First-principles data

Formula; Space group; System; Functional; Remark; Result
OsSb2O6; P-1; (121) surface; DFT-r2SCAN; may be polar; E_surf 0.83 J/m2
AlHfO₆V; Pna2₁; nonmagnetic calculation; DFT-r2SCAN; -; calculated smallest direct gap 2.23 eV